HSE predicts that portlandite (CaH2O2) ((0001) plane strained biaxially by +3%) has a theoretical energy gap of 5.68 eV.